Computed values

hexagonal trirubidium arsenide, (0001) facet, 16.3 Å film | r²SCAN | surface formation energy 0.20 J m⁻²
CdHgZnS3 (Cm), (010) facet, 4.1 Å film | HSE06@PBE | EA 3.75 eV